First-principles data

Formula  System  Method  Remark  Absolute difference in E$_{vac}$ between the top and bottom surfaces [eV]
slab model of the monoclinic Hf$_{0.5}$Zr$_{0.5}$O$_2$ (011) surface (P21/c, free-standing, 8 cation layers)  Hf and Zr in alternate planes, with 1 NH3 taken up on each face per 38 Å² cell  PBEsol on r2SCAN+rVV10 geometries  not checked against measurements; sensitive to the arrangement of H  0.04